Simulation summary

1. Cu2HfS3 in C2/m, #12, (110) slab, t_film = 3.6 Å: DFT-LDA (remark: doubtful: it includes the strain energy of another functional's geometry) E_surf 0.74 J m-2
2. Nb5Ga3 in I4/mcm, (101) surface, 11.3 Å film: r2SCAN meta-GGA E_surf 2.26 J m-2